Computed values

At the r2SCAN+rVV10 level, CsNaSe (P4/nmm) shows an average atomic basin volume of cesium from Bader analysis of 40.2 Å^3, an average atomic basin volume of sodium from Bader analysis of 10.0 Å^3 and an average atomic basin volume of selenium from Bader analysis of 47.9 Å^3.
At the r2SCAN meta-GGA level, SrAu2Sn2 (P21/m) shows an imaginary part of the dielectric constant due to interband transitions at 0.5 eV of 64, an imaginary part of the dielectric constant due to interband transitions at 0.75 eV of 32, an imaginary part of the dielectric constant due to interband transitions at 1 eV of 23, an imaginary part of the dielectric constant due to interband transitions at 1.25 eV of 24, an imaginary part of the dielectric constant due to interband transitions at 1.5 eV of 17 and an imaginary part of the dielectric constant due to interband transitions at 2 eV of 11.
At the r2SCAN+rVV10 level, Cs2Li2P2Se6 (C2/m) shows an effective mass of electrons of 0.57 m_0.
According to r2SCAN meta-GGA, Cr3Rh4Ge (I4/mmm) has a 4p orbital population per Ge atom (occupied states) of 2.8 and an E_F-referenced center of mass of the occupied Ge 4p partial DOS of -4.40 eV.
At the r2SCAN+rVV10 level, KPd2Bi2 (C2/m) shows an unscreened Drude plasma frequency ħω_p of 3.93 eV, an unscreened plasma energy (minimum over polarisation directions) of 3.23 eV, a lowest plasmon energy of 10.82 eV, an α_s (opaque sample) of 48 %, a fraction of daylight transmitted by a 10-nm-thick film of 33 % and a spectral width of the hyperbolic regime of 0.00 eV.
At the r2SCAN meta-GGA level, ZrZn3 (Pmmn) shows a zirconium 4d density of states at the Fermi energy per eV per zirconium atom of 1.52 and a zinc 3d density of states at the Fermi energy per eV per zinc atom of 0.017.
According to r2SCAN meta-GGA, epsilon-Cu3Sn (Pmmn) has an average net Bader charge per Cu atom of -0.08 e and an average net Bader charge per Sn atom of 0.23 e.
According to HSE06 hybrid DFT, MgHgSe2 (Pmn21) has a calculated smallest direct gap of 1.36 eV, a calculated band gap with SOC of 1.29 eV and a calculated direct gap E_g,dir with spin-orbit coupling included of 1.29 eV.
At the r2SCAN meta-GGA level, Pd4PtCu7 (P-3m1) shows a bulk elastic modulus of 179 GPa.
According to r2SCAN+U, MnAlW2O8 (P-1) has a net magnetization of 0.00 Bohr magnetons per atom.
At the r2SCAN+rVV10 level, Cs3Ce3MnS8 (R-3m) shows a volume per atom of 30.7 Å³ per atom.
At the r2SCAN meta-GGA level, Ag4Au5Zn (P4/mmm) shows an abs. cross section per particle volume (small sphere in water, 400–700 nm) of 33 μm²/μm³ and an abs. cross section per particle volume (small sphere in water, 700–1350 nm) of 1.0 μm²/μm³.
According to r2SCAN+rVV10, Ba2Y2Bi2S (I4/mmm) has a lightness (L*) of 66, an a* of 1, a CIE 1976 b* coordinate of 0.00 and a C* (CIELAB color) of 1.
At the r2SCAN meta-GGA level, MnNi2Pd6 (C2/m) shows a stiffness coefficient c44 of 88.9 GPa, a stiffness coefficient c55 of 56.2 GPa, a stiffness coefficient c66 of 95.3 GPa, a stiffness coefficient c15 of 25.1 GPa, a stiffness coefficient c25 of -3.6 GPa and a stiffness coefficient c35 of -31.4 GPa.
According to r2SCAN meta-GGA, VO2F (P31) has an average atomic basin volume of vanadium from Bader analysis of 6.4 Å^3, an average atomic basin volume of oxygen from Bader analysis of 14.3 Å^3 and an average atomic basin volume of fluorine from Bader analysis of 13.3 Å^3.
According to r2SCAN meta-GGA, the 193Ir Mössbauer spectrum of RhIr2Pd (R-3m) has an isomeric shift of iridium referred to Ir metal of 0.30 mm/s.